rVV10 run on SeO₂ (P4₂/mbc), shear strain of +0.75% between the [110] and [001] directions (remark: without LO-TO splitting) finished: highest zone-center phonon = 867 cm⁻¹
PBEsol run on Ti₃Pd₅ (P4/mmm), (001) plane strained biaxially by +1.5% (remark: without LO-TO splitting) finished: highest zone-center phonon = 265 cm⁻¹
PBEsol run on NaGaSe2 (P-3m1) (remark: doubtful: two programs disagree under PBEsol) finished: mean lattice thermal conductivity at 300 K = 1.937 W/(m K), lattice thermal conductivity across the c axis at 300 K = 2.208 W/(m K), mean lattice thermal conductivity at 300 K with a single isotope of each element = 1.947 W/(m K)
rVV10 run on GaBiSe (P21/m) finished: shear modulus (Hill average) = 9.91 GPa, Young's modulus (Hill average) = 25.70 GPa, Poisson's ratio (Hill average) = 0.296
r2SCAN run on InCdBiCl6 (P312) finished: volume = 32 Å³ per atom
BEEF-vdW run on Mo₄SiC₂P (P-6m2) finished: formation energy = -0.2 eV per atom
r2SCAN run on Ti₃Mo₂Rh (P4/mmm) finished: lowest optical phonon at the zone centre (negative if imaginary) = 78.40 cm⁻¹
PBEsol run on Cd₂Hg₂SeS₂Te (Pm), +1% strain applied along the [010] axis (remark: without LO-TO splitting) finished: highest zone-center phonon = 261 cm⁻¹
r2SCAN run on CuIn2 (R-3m) finished: volume = 21 Å³ per atom
r2SCAN run on B₂PAs (P-4m2), (100) plane strained biaxially by -1.5% finished: lowest optical phonon at the zone centre (negative if imaginary) = 259.9 cm⁻¹
HSE06 run on KVBrCl₅ (Imm2) finished: calculated band gap = 1.5 eV
vdW-DF-cx run on ScInAl₂N₄ (P-4m2) finished: hole mass (harmonic mean over directions) = 1.005 m_e